Simulation summary

gas-phase dissociation Ti(iPr)Cl3⁺ → Ti(iPr)Cl2 + Cl⁺ | ωB97M-V//ωB97X-D3(BJ) (remark: not checked against measurements) | dissociation energy D_0 8.25 eV
hexagonal lanthanum oxide (P3̄m1), vacancy-mediated In diffusion on the La sublattice, path: the lowest for long-range travel within one plane, charge -3 | DFT-r2SCAN (remark: a rival form or path lies close; not checked against measurements) | lowest eigenvalue of the saddle-point elastic dipole tensor relative to the orientation-averaged ground state (positive for lattice expansion) -8.3 eV | ΔP_2 (ΔP_1 ≤ ΔP_2 ≤ ΔP_3), principal values of the saddle-point elastic dipole minus the orientation-averaged ground-state dipole, positive = expansive -2.7 eV | largest principal value of the saddle-point elastic dipole tensor relative to the orientationally averaged ground-state dipole tensor (positive for lattice expansion) 7.7 eV
SiH₃SiH₂ on acac-precovered Ru(0001) (2.5 acac/nm²), 1.59 nm² cell, acac: acetylacetonate | r2SCAN+rVV10//rev-vdW-DF2 (remark: the same calculation in rev-vdW-DF2 missed its lab check on clean surfaces; an adsorbate has partly split; an adsorbed state may be short-lived; the clean surface's cell may differ in width) | change in adsorption energy relative to the clean surface (positive = weaker binding) 1.17 eV
amorphous phase of InGaZnO₄ (3 K/ps quench), Ga atom (neighbours O at 1.81, 1.82 and 1.92 Å; H at 1.66 Å; nearest metal Zn at 3.05 Å; 1.66 Å from the defect) at an O vacancy holding two H (charge 0; as two H on metals; the missing O was bonded to 2 In and 1 Ga; nearest metals Ga at 1.9 Å, In at 2.0 Å, In at 2.5 Å, Zn at 3.1 Å and Ga at 3.4 Å) | HSE06 ΔSCF on r2SCAN geometries (remark: not checked against measurements; a learned potential made the glass) | Ga 2p core-level binding energy shift relative to the Ga average in the defect-free film 0.22 eV
gaseous BHFCl, name: chlorofluoroborane | PBE0-D3(BJ)//ωB97X-D3(BJ) (remark: not checked against measurements; the ion is at best metastable) | adiabatic EA -0.16 eV | vertical detachment energy (VDE) of the anion 1.00 eV
amorphous In-Ga-Zn oxide (In:Ga:Zn = 10:1:1), O atom (bonded to 4 In; 3.79 Å from the defect) at an O vacancy holding two H (charge 0; as two H on metals; the missing O was bonded to 3 In; nearest metals In at 1.7 Å, In at 2.3 Å, In at 2.3 Å, In at 3.1 Å and In at 3.6 Å) | LAK on r2SCAN geometries (remark: such values missed their lab check; a learned potential made the glass) | nuclear quadrupole coupling constant C_Q of ¹⁷O 1.86 MHz
clean TiN (100) facet, reaction Ru(EtCp)(dmpd) → Ru(EtCp)* + dmpd* (Ru(EtCp)(dmpd) = (2,4-dimethylpentadienyl)(ethylcyclopentadienyl)ruthenium), 1.16 nm² supercell | r2SCAN+rVV10 (remark: not checked against measurements) | adsorbed-product state energy with respect to the isolated reactants (with annealing of the surface) -1.19 eV
a-GaZnO (Ga:Zn = 2:1), O atom (bonded to 3 Ga; 3.52 Å from the defect) at an O vacancy holding one H (charge -1; as H on metal; the missing O was bonded to 2 Ga and 1 Zn; nearest metals Ga at 1.3 Å, Ga at 2.0 Å, Zn at 2.1 Å, Ga at 3.1 Å and Ga at 3.3 Å) | DFT-r2SCAN (remark: not checked against measurements; a learned potential made the glass; metals trap two of the electrons, and in HSE06 such forms are almost never as stable as charge +1; without the cell's charged background, about 0.2 eV higher per unit of positive charge; with the core hole its sign may differ) | ΔE_B(O 1s, initial state) with respect to the pristine-film O average 0.96 eV | initial-state ΔBE(O 1s) vs. the same atom without the defect 0.06 eV